[DFT-r2SCAN] SnIr₃La₂ (space group R3̄m, no. 166): bulk modulus = 147 GPa
[DFT-r2SCAN] Au₂Pt₂Y₅ (space group Cmce, no. 64): resistivity times mean free path along worst axis = 40.0 ×10⁻¹⁶ Ω m²
[DFT-r2SCAN] InNi₃Ca₃ (space group Cmcm, no. 63): absorption of a small sphere in water (400 to 700 nm) = 23 μm²/μm³, absorption of a small sphere in water (700 to 1350 nm) = 6.7 μm²/μm³
[DFT-r2SCAN] Gd6TcO12 (space group R-3): other spins edge below the valence band top = 0.92 eV, other spins edge above the conduction band bottom = 0.40 eV
[r²SCAN+rVV10] Pu₂NpRb₂Se₆ (space group C2/m, no. 12): sizes of spin moments (with spin-orbit coupling, Np) = 3.03 μB, sizes of spin moments (with spin-orbit coupling, Pu) = 4.60 μB, net spin moment (with spin-orbit coupling) = 12.57 μB per formula unit
[DFT-r2SCAN] FeHf8Te6 (space group Pmmn): sizes of spin moments (with spin-orbit coupling, Fe) = 1.53 μB
[DFT-r2SCAN] ZnPdY (space group C2/m, no. 12): absorption of a small sphere in water (400 to 700 nm) = 26 μm²/μm³, absorption of a small sphere in water (700 to 1350 nm) = 4.3 μm²/μm³
[DFT-r2SCAN] Zn₂Au₈Hf (space group C2/m, no. 12): mean interband ε2 from 800 to 2500 nm = 46
[r²SCAN+rVV10] C₁₀H₁₀Cl₁₀Cu₃N₂ (space group P1̄, no. 2): electrons per atom (filled shells, C 2p) = 2.6, band centre from the valence band top (filled shells, C 2p) = -5.56 eV, electrons per atom (filled shells, Cl 3p) = 5.4, band centre from the valence band top (filled shells, Cl 3p) = -2.37 eV
[DFT-r2SCAN] Mn₂CuS₄ (space group Fd3̄m, no. 227): field gradient Vzz (Cu) = 0.00 ×10²¹ V/m², field gradient Vzz (Mn) = -0.13 ×10²¹ V/m², field gradient's asymmetry (Mn) = 0.00, quadrupole coupling size (Mn) = 1.00 MHz, highest NQR line (Mn) = 0.301 MHz, field gradient Vzz (S) = 0.76 ×10²¹ V/m²
[r²SCAN+U+rVV10] CrBiBr₆ (space group C2, no. 5): site moments (Cr) = 2.90 μB
[r²SCAN+U] NASICON-type MnTi₄P₆O₂₄: site moments (Mn) = 4.37 μB
[r²SCAN+rVV10] Ba6Bi2NSe (space group P21/c): net spin moment (with spin-orbit coupling) = 0.90 μB per formula unit
[DFT-r2SCAN] Cu2MgSe2 (space group Pnnm): bulk over shear modulus = 2.49, longitudinal sound speed = 4.57 km/s, transverse sound speed = 2.34 km/s, mean sound speed = 2.62 km/s, Debye temperature = 297 K, minimum lattice thermal conductivity = 0.75 W/(m K)
[DFT-r2SCAN] Tc₂MnRbO₈ (space group P3̄, no. 147): volume = 17 Å³ per atom
[DFT-r2SCAN] Bi₃Rh₂ (space group P6₃/mmc, no. 194): permittivity at 633 nm (ε1) = -13, permittivity at 633 nm (ε2) = 19
[DFT-r2SCAN] ZnAuMg₂Sr (space group I4mm, no. 107): shear modulus = 20.0 GPa, Young's modulus = 52.5 GPa, Poisson ratio = 0.32, density = 5.57 g/cm³, hydrostatic bulk modulus = 47.1 GPa, universal anisotropy index = 0.59
[r²SCAN shifted to the HSE06 gap] NiNaCsH₆ (space group P312, no. 149): refractive index at 589 nm (across c) = 1.74, refractive index at 589 nm (along c) = 1.78
[r²SCAN+rVV10] CsK2PuCl5 (space group Immm): nearest neighbours (Pu–Cl) = 2.70 Å, nearest neighbours (K–Cl) = 3.04 Å, nearest neighbours (Cs–Cl) = 3.78 Å
[DFT-r2SCAN] Y₄BSeS₂ (space group I4̄m2, no. 119): interband ε2 (3 eV) = 5.8, interband ε2 (5 eV) = 5.4
[DFT-r2SCAN] filled skutterudite Fe₄LaAs₁₂: highest NQR line (As) = 58.6 MHz
[DFT-r2SCAN] Pd₄Y₃Ge₆ (space group P2₁/m, no. 11): resistivity times mean free path along worst axis = 46.3 ×10⁻¹⁶ Ω m²
[DFT-r2SCAN] Cu₄La₃Si₄ (space group Immm, no. 71): formation energy = -0.6 eV per atom
[r²SCAN+rVV10] C₆H₈Be₂F₆N₄ (space group C2/c, no. 15): gap slope with pressure = -10.6 meV/GPa, theoretical gap slope with log volume = 0.27 eV, theoretical least direct gap slope with log volume = 0.44 eV, hydrostatic bulk modulus = 25.6 GPa
[r²SCAN+rVV10] AgBaTe₂ (space group P4/nmm, no. 129): daylight through a 10 nm film = 77 %, width of hyperbolic range = 1.41 eV, mean interband ε2 from 800 to 2500 nm = 0.52
[DFT-r2SCAN] Sc4Ni2PtAu (space group R-3m): log moment slope with log volume = 12.5, hydrostatic bulk modulus = 123 GPa
[r²SCAN shifted to the HSE06 gap] Rb2HAsO4·2H2O (space group P21/c): refractive index at long wavelengths = 1.54, electronic permittivity = 2.38, refractive index at 589 nm = 1.55, birefringence at long wavelengths = 0.026, birefringence at 589 nm = 0.026, Abbe number = 64
[DFT-r2SCAN] SnGaCuS₄ (space group I4̄, no. 82): electron effective mass = 0.26 electron masses
[DFT-r2SCAN] Ir₃Rh₂Fe₄ (space group C2/m, no. 12): log moment slope with log volume = 0.75, hydrostatic bulk modulus = 239 GPa
[DFT-r2SCAN] YbNb3O6 (space group P6322): formation energy = -2.9 eV per atom
[r²SCAN+rVV10] BaRhAs (space group P213): formation energy = -1.0 eV per atom
[DFT-r2SCAN] Mo4GaGeC2 (space group P-6m2): width of hyperbolic range = 0.00 eV, mean interband ε2 from 800 to 2500 nm = 36